At the RPBE on rescaled r²SCAN geometries (VASP) level, Mg_Al at the ISF on the (111) plane in Al (Fm$\bar{3}$m, cubic) (relative to its site in the bulk) (remark: not checked against measurements) shows a relative energy of the site with local hexagonal stacking at a distance of 1.2 Å from the middle of the fault of -0.021 eV and an E$_{seg}$ (cubic stacking, 3.5 Å from the fault midplane) of -0.015 eV.
According to r²SCAN (VASP), Zr_Al at the ISF on the (111) plane in AlP (F$\bar{4}$3m, cubic) (charge +1, relative to its site in the bulk on the polar fault's lower-energy side) (remark: not checked against measurements; uncertain by about 0.005 eV from the potential step across the fault) has a relative energy of the site with local hexagonal stacking 0.4 Å from the fault midplane on the cation-face side of -0.065 eV, an E$_{site}$ (hexagonal stacking, 2.8 Å from the fault midplane toward the anion face) of 0.021 eV, a site energy at 3.6 Å from the fault center toward the cation face (cubic stacking) of -0.066 eV, a relative energy of the site in a cubic-stacked layer 5.9 Å from the fault centre towards the anion-terminated face of 0.065 eV and a site energy at 9.9 Å from the fault center toward the cation face (cubic stacking) of -0.001 eV.
At the PBEsol level, the Ag impurity on the (111) surface of Pt (Fm$\bar{3}$m, cubic) (unreconstructed, with the B step (close-packed, with a triangular microfacet), on the vicinal (332) surface with terraces 12.8 Å wide, one Ag per 8.3 Å of step, relative to Ag in place of a top-layer Pt atom in the terrace's middle) (remark: not checked against measurements) shows a substitutional site energy at a step-edge Pt position of -0.31 eV, a site energy E$_{site}$ of an impurity substituting for an outermost-layer Pt atom at the bottom of the step of 0.23 eV, a site energy of the solute adsorbed at the step, with a bulk reservoir for the extra platinum atom of -0.22 eV and a relative energy of the adatom-on-terrace configuration (additional Pt atom taken at the bulk energy per atom) of 0.32 eV.
At the PBEsol on rescaled r²SCAN geometries (VASP) level, Ca on Ga's site at the intrinsic stacking fault on (111) in GaP (F-43m) (charge -1, relative to its site in the bulk on the polar fault's lower-energy side) (remark: not checked against measurements; uncertain by about 0.005 eV from the potential step across the fault) shows a relative energy of the site with local hexagonal stacking 0.4 Å from the fault midplane on the cation-face side of -0.169 eV and an E$_{site}$ (hexagonal stacking, 2.8 Å from the fault midplane toward the anion face) of -0.049 eV.